DFT results

Crystal & Symmetry & System & Theory & Remark & Result \\
\hline
amorphous InGaZnO4 (cooled at 3 K/ps) & - & O atom (bonded to 1 Ga and 2 Zn; 2.43 Å from the defect) at interstitial H (charge +1; as a hydroxyl; nearest metals Zn at 2.4 Å, In at 2.7 Å, Zn at 2.9 Å, Ga at 3.0 Å and Zn at 3.0 Å) & DFT (r2SCAN) & such values missed their lab check; a learned potential made the glass; includes a lasting rearrangement of the glass & quadrupole coupling C_Q of ¹⁷O -4.96 MHz; field-gradient asymmetry η 0.89 \\
titanium nitride (TiN) & No. 225 & (100)-oriented surface, 16.9 Å slab, relaxed in the 1×1 cell, cut between atomic planes 2.12 Å apart, with Ti and N outermost on both sides, for the N atom 2.15 Å below the outermost atom & DFT (r2SCAN) & - & outward displacement from the bulk site 0.01 Å; lateral displacement from the bulk site 0.00 Å; Bader charge -1.83 e; shortest N-Ti distance 1.986 Å \\
aqueous Si(OH)3-OSiH3 + H2PO4⁻ reaction (Si–O cleavage, SiO2 cluster model) & - & 3 further explicit waters, etchant at 1 mol/L, associative path & ωB97M-V/SMD//B3LYP-D4 & this method missed its lab check & electronic energy of the reactant complex relative to the separated reactants -60.0 kJ/mol; electronic energy of the first transition state relative to the separated reactants (Si-O forms) -30.1 kJ/mol; electronic energy of the first intermediate relative to the separated reactants (adduct) -35.2 kJ/mol; electronic energy of the second transition state relative to the separated reactants (H transfer) -1.1 kJ/mol; electronic energy of the second intermediate relative to the separated reactants (adduct) -3.9 kJ/mol; electronic energy of the third transition state relative to the separated reactants (Si-O breaks) -1.3 kJ/mol \\
originally adsorbate-free amorphous Al2O3 following an uptake of 9.9 HF per nm² & - & 1.11 nm² cell & r²SCAN+rVV10 & a rebuilt layer, which a real surface needn't reach; one patch of a glass that a learned potential made; the slab may be too thin & number of broken back bonds in the cell 12 \\
an isolated pair of neutral H and Rb atoms & - & lowest electronic state found, spin-unrestricted & scalar-relativistic PBE0 & unlike r2SCAN's & net number of unpaired spins (0.7 Å apart) 0.00 \\
amorphous indium gallium zinc oxide with an atomic ratio of In:Ga:Zn = 1:1:4 & - & Ga atom (bonded to 4 O; 3.13 Å from the defect) at an O vacancy holding one H (charge -1; as H on metal; the missing O was bonded to 1 In, 1 Ga and 2 Zn; nearest metals Zn at 1.6 Å, In at 1.6 Å, Zn at 2.1 Å, Zn at 2.4 Å and Ga at 2.9 Å) & HSE06 on r²SCAN geometries & such values missed their lab check; a learned potential made the glass; it may ionize in a larger cell; metals trap two of the electrons, and in HSE06 such forms are almost never as stable as charge +1 & quadrupole coupling C_Q of ⁷¹Ga 8.0 MHz \\
Ca2Pd3Ge & No. 166 & - & RPBE + Boltzmann transport & the same calculation in r2SCAN missed its lab check & phonon-limited resistivity at 373 K (along a) 25.0 μΩ cm; phonon-limited resistivity at 373 K (along c) 12.3 μΩ cm; phonon-limited resistivity at 373 K (averaged over directions) 18.6 μΩ cm \\
free-standing ZrO2 slab (parent phase: monoclinic P21/c, orientation: (011), cation layers: 8) & - & with 3 H2O taken up on each face per 38 Å² cell & r²SCAN+rVV10 & not checked against measurements & mean bond length of O bound to 3 cations (at the surface) 2.09 Å; mean Bader charge of O bound to 3 cations (at the surface) -1.30 e; mean bond length of OH bound to 1 cation (at the surface) 2.11 Å; mean Bader charge of OH bound to 1 cation (at the surface) -0.70 e; mean bond length of OH bound to 2 cations (at the surface) 2.17 Å; mean Bader charge of OH bound to 2 cations (at the surface) -0.70 e \\
bare W(100) & - & one impact of a neutral 15 eV He atom, incident along the normal, on a line that passes 0.90 Å from W at the top and 1.31 Å from W 1.5 Å below the top, slab at 0 K, at the moment of the greatest force on the projectile & PBEsol on r²SCAN geometries & not checked against measurements; one trajectory, not a mean & potential energy (relative to the slab at rest and the projectile far away) 8.50 eV \\
amorphous indium gallium zinc oxide with an atomic ratio of In:Ga:Zn = 3:1:1 & - & In atom (neighbours O at 2.03, 2.15, 2.16, 2.16, 2.38 and 2.55 Å; nearest metal Zn at 3.00 Å; 2.77 Å from the defect) at interstitial H (charge +1; as a hydroxyl; nearest metals In at 2.6 Å, In at 2.6 Å, In at 2.8 Å, In at 2.9 Å and In at 3.1 Å) & HSE06 ΔSCF on r²SCAN geometries & not checked against measurements; a learned potential made the glass; without the cell's charged background, about 0.2 eV higher per unit of positive charge & core-level In 3d binding-energy shift (relative to its element's mean in the defect-free film) 0.07 eV \\
C-doped (11-21)[1-100] symmetric tilt GB in hcp Ru & - & substituting on the most open Ru site, one solute atom per 0.84 nm² & DFT (r2SCAN) & this method missed its lab check; the solute relaxes over 1 Å off that site & segregation energy from an interstitial site in bulk Ru (negative if bound) 0.79 eV \\
RhSn2 & No. 64 & r2SCAN structure, axes b < c < a & r²SCAN + Boltzmann transport with a constant mean free path & this method missed its lab check; so anisotropic that a polycrystal's value can lie far from the mean & apparent carrier density from the size of the mean Hall coefficient at 295 K 0.949 ×10²² cm⁻³; Hall mobility at 295 K per nm of mean free path 2.98 cm²/(V s) \\